Computed values

Q: What does DFT-HSE06 give for C2Ga2MoTa3 (P3m1) (remark: doubtful: it includes the strain energy of another functional's geometry)?
A: The formation energy per atom is -0.52 eV atom⁻¹.

Q: What does DFT-PBEsol give for InAlGa2As2Sb2 (Cm)?
A: The formation energy per atom is -0.17 eV atom⁻¹.

Q: What does DFT-r2SCAN give for Ca3Ir4Sn4 (I-43m)?
A: The formation energy per atom is -0.56 eV atom⁻¹.

Q: What does r2SCAN+rVV10 give for a two-dimensional crystal of NbS2 (P-6m2) (1 layer) (remark: doubtful: it includes the strain energy of another functional's geometry)?
A: The formation energy per atom is -1.20 eV atom⁻¹.

Q: What does DFT-PBEsol give for HgS2Zn (Pna21)?
A: The formation energy per atom is -0.51 eV atom⁻¹.

Task: estimate the r2SCAN+D4+SOC result for AgGaZn2 (P4/mmm).
Answer: formation energy per atom 0.03 eV atom⁻¹

Task: estimate the r2SCAN+SOC result for Hf3Sc2Zn6Zr (I4mm) (remark: doubtful: it includes the strain energy of another functional's geometry).
Answer: formation energy per atom -0.30 eV atom⁻¹

Q: What does DFT-PBEsol give for KNaPtAs2 (Cmcm)?
A: The formation energy per atom is -0.45 eV atom⁻¹.

Task: estimate the MACE-MPA-0 (machine-learned potential) result for AlNZr3 (Cmcm).
Answer: formation energy per atom -0.99 eV atom⁻¹

Task: estimate the vdW-DF-cx result for Ni3PtSi4 (P21/m) (remark: doubtful: it includes the strain energy of another functional's geometry).
Answer: formation energy per atom -0.55 eV atom⁻¹

Task: estimate the DFT (LDA) result for Ca4IrPt (C2/c) (remark: doubtful: it includes the strain energy of another functional's geometry).
Answer: formation energy per atom -0.54 eV atom⁻¹

Q: What does DFT-PBEsol give for Li2InGaS4 (I-4)?
A: The formation energy per atom is -0.99 eV atom⁻¹.

Q: What does DFT-r2SCAN give for τ4-Al3FeSi2 (Pbcn)?
A: The formation energy per atom is -0.15 eV atom⁻¹.

Q: What does DFT (LDA) give for CoPt3 (Pmmm) (remark: doubtful: it includes the strain energy of another functional's geometry)?
A: The formation energy per atom is 0.01 eV atom⁻¹.

Q: What does DFT-PBEsol give for Ge2Ti2W (P4/mbm)?
A: The formation energy per atom is -0.55 eV atom⁻¹.

Task: estimate the PET-MAD-S 1.6 (machine-learned potential) result for S2Sn (Fd-3m).
Answer: formation energy per atom -0.52 eV atom⁻¹
Experimentally, S2Sn (P-3m1) has a formation enthalpy of -40 kcal/mol, or -0.578 eV/atom (298 K).